DFT results

Within DFT (r2SCAN), CuAl (Pm-3m) is found to have a calculated density of 5.82 g/cm3, a decomposition energy ΔEd (compound minus competing phases) of 69 meV atom⁻¹, a cohesion energy of 3.91 eV per atom and a D(EF) of 0.26 per eV per atom. In experiments on CuAl (body-centered orthorhombic), the density is 5.13 g/cm³.

Within DFT (r2SCAN), La3In2Ga3O12 (Ia-3d, cubic) is found to have a r2SCAN phonon thermal conductivity in the a direction at 300 K from Boltzmann transport theory of 7.59 W/(m·K), a κ_lat,b (300 K, BTE, r2SCAN) of 7.59 W/(m·K), a κL along c at 300 K (r2SCAN-BTE) of 7.59 W/(m·K), a thermal-conductivity-weighted median phonon mean free path at 300 K from r2SCAN BTE calculations of 129.2 nm, an isotope-pure κph at T = 300 K, averaged over directions (BTE, r2SCAN) of 7.63 W/(m·K) and a r2SCAN BTE 4ph share of heat-carrying phonon scattering at T = 300 K of 3.3 %.

Within DFT (r2SCAN), Ca3GaAs3 (Pnma, orthorhombic) is found to have a shear modulus μ of 32 GPa and a modulus of elasticity in tension of 80 GPa.

BaVTeO6 (10-12) (P-31c, trigonal) was studied in DFT (r2SCAN), where its surface energy γ equals 0.6 J/m^2.

Within r²SCAN+U, SrMnF4 (I41/a) is found to have a calculated density of 4.12 g/cm3 and a decomposition energy ΔEd (compound minus competing phases) of 30 meV atom⁻¹.

Within r²SCAN+U, BaMn2(PO4)2 (R-3) is found to have a mean atomic volume of 13 Å³ per atom.

TlBa2RuO6 (C2/m, monoclinic) was studied in DFT (r2SCAN), where its mean atomic volume equals 15 Å³ per atom.

Within r²SCAN+rVV10, Rb2SiP2 (130) (Ibam, orthorhombic) is found to have a surface energy γ of 0.3 J/m^2.